Calculated properties

An O_i center in m-ZrO2 (charge +1, spin 1/2, about C1 symmetry, nucleus: Zr with 8 O at 2.10 to 2.30 Å, 2.19 Å from the atom with the most spin) was studied in DD-PBE0 on HSE06 geometries (remark: this charge is never the stable one; the isotropic part lacks core polarization), where its b(⁹¹Zr) (axial hf coupling, A∥ = a + 2b) equals -0.26 MHz.